Crystal & Symmetry & Case & Theory & Remark & Formation energy E_f [eV] \\
\hline
Zr6P2O & C2/m & neutral Zr vacancy (15-fold site), 27-atom cell, from the pure elements & DFT (PBEsol) & - & 3.15 \\
Ga4SnSe7 & No. 7 & neutral selenium monovacancy (VSe) (site 6 of 7), 24-atom cell, chemical potentials of the pure elements & PET-OMAD-S (machine-learned potential) & - & 2.11 \\
WMo2ReSe8 & Pmm2 & neutral Se vacancy (next to 1 Mo and 2 W), 24-atom cell, from the pure elements & PET-MAD-S 1.6 (machine-learned potential) & doubtful: it includes the strain energy of another functional's geometry & 2.93 \\
Ge5Si3 & P1 & neutral Ge-on-Si antisite (site 2 of 3), 32-atom cell, Si-rich & DFT (PBE) & doubtful: it includes the strain energy of another functional's geometry & 0.00 \\
SnSiO4 & I41/amd & neutral Si-on-Sn antisite, 36-atom cell, from the pure elements & DFT (PBE) & - & 0.00 \\
HgCdSSe & No. 156 & neutral cadmium monovacancy (VCd), 36-atom cell, chemical potentials of the pure elements & PET-OMat-S (machine-learned potential) & - & 3.01 \\
Ga2AsSb & Pmm2 & neutral Ga vacancy (next to 3 As and 1 Sb), 24-atom cell, from the pure elements & PBE+D3(BJ) & doubtful: it includes the strain energy of another functional's geometry & 2.73 \\
SiGe & No. 8 & neutral silicon-on-germanium antisite (SiGe) (site 3 of 5), supercell of 30 atoms, under germanium-rich conditions & DFT (PBE) & - & -0.05 \\
HgCd5S6 & No. 156 & neutral mercury-on-cadmium antisite (HgCd) (site 3 of 5), 36-atom cell, chemical potentials of the pure elements & PET-MAD-S 1.6 (machine-learned potential) & - & 1.22 \\
Mo2S3Te & No. 156 & neutral tellurium monovacancy (VTe), 24-atom cell, chemical potentials of the pure elements & rev-vdW-DF2 & - & 1.50 \\
GaIn2Cu3Se6 & No. 115 & neutral indium-on-copper antisite (InCu) (site 2 of 2), 24-atom cell, chemical potentials of the pure elements & DFT (PBEsol) & - & 1.50 \\
SiGe5N8 & No. 6 & neutral copper interstitial (Cu(i)), 28-atom cell, chemical potentials of the pure elements & DFT (PBEsol) & - & 3.26 \\
CaFCl & No. 194 & neutral fluorine monovacancy (VF), 24-atom cell, chemical potentials of the pure elements & DFT (PBE) & - & 6.34 \\
NiIr2Si6 & No. 12 & neutral nickel-on-silicon antisite (NiSi) (next to 2 Ir, 2 Ni and 6 Si), 36-atom cell, chemical potentials of the pure elements & SevenNet-0 (machine-learned potential) & - & -0.68 \\
chalcopyrite ZnGeP2 & I-42d & neutral Ge-on-P antisite, 32-atom cell, from the pure elements & PET-OMat-S+D3(BJ) (machine-learned potential) & - & 1.26 \\
Ti2IrCo & P4/mmm & neutral Co vacancy, 32-atom cell, from the pure elements & SevenNet-0 (machine-learned potential) & - & 0.84 \\
SnSi4C5 & No. 156 & neutral tin-on-carbon antisite (SnC) (site 5 of 5), 30-atom cell, chemical potentials of the pure elements & MACE-MPA-0 (machine-learned potential) & - & 6.52 \\
wolframite InTaO4 & P2/c & neutral Ta-on-In antisite, 24-atom cell, from the pure elements & DFT (PBEsol) & - & -0.62 \\
AlIn3P2Sb2 & No. 160 & neutral indium monovacancy (VIn) (next to 1 P and 3 Sb), 32-atom cell, chemical potentials of the pure elements & PET-OMat-S+D3(BJ) (machine-learned potential) & - & 0.98 \\
SrRuO3 (monostrontium ruthenate) & No. 63 & neutral oxygen monovacancy (VO) (4-fold site), 30-atom cell, chemical potentials of the pure elements & DFT (PBE) & - & 3.96 \\
CdO & Fm-3m & neutral Cd interstitial, 32-atom cell, O-rich & optB88-vdW & - & 6.57 \\
Ga3In5N8 & No. 81 & neutral hydrogen interstitial (H(i)), 32-atom cell, chemical potentials of the pure elements & SevenNet-l3i5 (machine-learned potential) & - & 0.48 \\
GeSi2 & No. 119 & neutral germanium monovacancy (VGe), supercell of 30 atoms, under silicon-rich conditions & DFT (PBE) & doubtful: it includes the strain energy of another functional's geometry & 3.21 \\
Ta3Ti3C4Si2 & No. 156 & neutral silicon self-interstitial (Si(i)), 48-atom cell, chemical potentials of the pure elements & DFT (r2SCAN) & doubtful: it includes the strain energy of another functional's geometry & 1.63 \\